First-principles data

compound, symmetry, method, remark, result, experiment
rhombohedral bismuth ferrite, R3c, DFT-r2SCAN, -, largest local spin magnetic moment μ_spin 3.881 Bohr magnetons, "ordered moment = 3.75 μB (R3c, for Fe)"
Ca2MgV2O8, R-3m, DFT-HSE06, -, photon energy at which the absorption coefficient reaches 10 μm⁻¹ 5.409 eV; R(589 nm) 10.62 %; refractive index at 589 nm 1.967; k at 589 nm 0.000; refractive index at 193 nm 2.025; k at 193 nm 0.658, -
Bi7SbS12, Pm, PBEsol+D3(BJ), doubtful: it includes the strain energy of another functional's geometry, "energy of mixing ΔE_mix (reference states: Sb2S3 and Bi2S3, both in space group Pnma) 0.244 meV atom⁻¹", -
Ti5Fe4Rh, P4/mmm, DFT-PBEsol, -, bulk modulus K 207 GPa, -